| formula | space group | method | result |
|---|---|---|---|
| IrMoO4 | P-421m | GGA-PBE | largest local moment 0.59 μ_B; magnetization 0.00 T; energy change from FM to the most stable non-FM ordering -10 meV per magnetic atom |
| Li$_{5}$Mn$_{4}$O$_{10}$ | P1 | r²SCAN+U | cell volume per atom 8.8 Å³/atom |
| pyrite-type zinc disulfide | - | GGA-PBE | D$_{calc}$ 3.98 g/cm^3; E$_{hull}$ (compound itself excluded from the hull) 175 meV atom⁻¹; crystal binding energy relative to isolated atoms 2.78 eV atom⁻¹ |
| Co$_{2}$ZnAl$_{4}$ | C2/m | r2SCAN meta-GGA | heat of formation -0.33 eV atom⁻¹ |